TlCuOsCl6 (C2) by r²SCAN+rVV10 -> VBM offset between the two spin channels 0.33 eV, onset of opposite-spin states above the bottom of the conduction band 1.74 eV
tetragonal YCuAsO (P4/nmm) by r²SCAN -> O quadrupolar coupling magnitude 0.808 MHz, highest pure quadrupole resonance frequency of oxygen 0.242 MHz
SrMg2ZnSi (I4mm) by r²SCAN -> first-neighbor distance r(Zn–Si) 2.46 angstrom, first-neighbor distance r(Mg–Si) 2.76 angstrom, first-neighbor distance r(Sr–Si) 3.34 angstrom
Al2W3O12 (Pbcn) by HSE06 -> calculated direct gap E_g^dir 6.18 eV, bandgap calculated with spin–orbit coupling (SOC) 6.09 eV, calculated E_g^dir (with SOC) 6.13 eV